According to r2SCAN, SrCa4Ag2 (P21/m) has a D(E) averaged from about 0.4 eV below to about 0.4 eV above E_F of 0.810 states/eV per atom.
According to LDA, a Na_Si center in Co₂AlSi₂ (P3̄m1) (doped with 25% sodium) has a D(E) averaged from about 0.4 eV below to about 0.4 eV above E_F of 0.647 states/eV per atom.
At the HSE06 level, a V_Cr× center in CrRu₃ (Imm2) (36-atom host supercell) shows a D(E) averaged from about 0.4 eV below to about 0.4 eV above E_F of 0.739 states/eV per atom.
According to HISS, Pd8PtTe6 (Pm) (middle pair) has a D(E) averaged from about 0.4 eV below to about 0.4 eV above E_F of 0.397 states/eV per atom.
At the r2SCAN level, a Ni_V× center in VNi₆In (P4/mmm) (32-atom host supercell) shows a D(E) averaged from about 0.4 eV below to about 0.4 eV above E_F of 0.768 states/eV per atom, a spin polarization around the Fermi energy of -34.11 %, a net spin magnetisation per cell of 3.894 μB and a largest on-site spin moment of 0.937 μB.
At the r2SCAN level, a Zn_Mg center in Ca₂MgNi₂ (C2/m) (1 of 7 replaced) shows a D(E) averaged from about 0.4 eV below to about 0.4 eV above E_F of 0.478 states/eV per atom.
At the r2SCAN level, Ag substituting for Mg in MgRh2Bi4 (R-3m) (1 in 4) shows a D(E) averaged from about 0.4 eV below to about 0.4 eV above E_F of 0.528 states/eV per atom.
According to r2SCAN+rVV10, CaMg₂Au₂ (P2/m) has a D(E) averaged from about 0.4 eV below to about 0.4 eV above E_F of 0.428 states/eV per atom.
According to LDA, γ-Ti3O5 (C2/c) has a D(E) averaged from about 0.4 eV below to about 0.4 eV above E_F of 0.716 states/eV per atom.
At the TM level, a W_Ti center in Ti₂Pt₉In (P4/mmm) (1 of 4 replaced) shows a D(E) averaged from about 0.4 eV below to about 0.4 eV above E_F of 0.523 states/eV per atom.
According to HSE06+D3(BJ), a P_Se center (site 1 of 2) in TiPt₂S₂Se₄ (P3̄m1) (1 of 16 replaced) has a D(E) averaged from about 0.4 eV below to about 0.4 eV above E_F of 0.255 states/eV per atom.
At the r2SCAN level, a V_Ta× center (site 2 of 5) in Ta₁₄WMo (P4/mmm) (32-atom host supercell) shows a D(E) averaged from about 0.4 eV below to about 0.4 eV above E_F of 1.112 states/eV per atom.
At the LDA level, an Ag_Ni× center (4-fold site) in AgNi₅Te₈ (I4̄m2) (28-atom host supercell) shows a D(E) averaged from about 0.4 eV below to about 0.4 eV above E_F of 0.604 states/eV per atom.
At the PBEsol level, TiSnS₂Se₂ (Imm2) shows a D(E) averaged from about 0.4 eV below to about 0.4 eV above E_F of 0.322 states/eV per atom.
At the PBEsol level, a Hg_Ag center (14-fold site) in Mg₄Au₂Ag₃ (P3̄m1) (1 of 12 replaced) (remark: doubtful) shows a D(E) averaged from about 0.4 eV below to about 0.4 eV above E_F of 0.262 states/eV per atom.
According to r2SCAN+SOC, a neutral Mg-on-Rh antisite in Mg4RhPd2Au (R-3m) (32-atom cell) has a D(E) averaged from about 0.4 eV below to about 0.4 eV above E_F of 0.367 states/eV per atom.
At the PBEsol level, an Au_Pd center in Zr₂PtPdAl₂ (P6̄m2) (1 of 6 replaced) shows a D(E) averaged from about 0.4 eV below to about 0.4 eV above E_F of 0.584 states/eV per atom.
According to HSE06, Ti₂Pd₂Au₂InAl (P4̄m2) has a D(E) averaged from about 0.4 eV below to about 0.4 eV above E_F of 0.426 states/eV per atom.
According to HSE06, a Co_Ta center in Ta (Im3̄m) (1 of 32 replaced) (remark: doubtful) has a D(E) averaged from about 0.4 eV below to about 0.4 eV above E_F of 0.951 states/eV per atom.
At the HSE06 level, a neutral Al vacancy in Y3CuAl3Ge2 (P31m) (27-atom cell) shows a D(E) averaged from about 0.4 eV below to about 0.4 eV above E_F of 0.356 states/eV per atom.
At the r2SCAN level, a Pb_Ge center in ScGe (Pnma) (doped with 12.5% lead) shows a D(E) averaged from about 0.4 eV below to about 0.4 eV above E_F of 0.475 states/eV per atom.
According to PBEsol, a V_W× center in Ta₂WCo₉ (P4/mmm) (48-atom host supercell) has a D(E) averaged from about 0.4 eV below to about 0.4 eV above E_F of 1.195 states/eV per atom.
According to HSE06, CaCo₄P₂ (P4₂/mnm) has a D(E) averaged from about 0.4 eV below to about 0.4 eV above E_F of 0.431 states/eV per atom.
According to vdW-DF-C09, an Ag_Rh center (14-fold site) in Y₂Rh₅As₂ (P4/mmm) (1 of 20 replaced) has a D(E) averaged from about 0.4 eV below to about 0.4 eV above E_F of 0.475 states/eV per atom.